First-principles data

When BaScLiSSe2 (space group Cmcm) is calculated with DFT-HSE06, the theoretical band gap is 2.1 eV.
We ran DFT-PBEsol on barium nickel palladium oxide (Ba2NiPdO6) (space group P-3m1) and found that its theoretical band gap is 1.0 eV.
When TaPdNi2Ge2 (space group P4mm) is calculated with DFT (LDA), the theoretical band gap is 0.0 eV.
When Rh3Al intermetallic (space group I4/mmm) is calculated with DFT-HSE06, the theoretical band gap is 0.0 eV.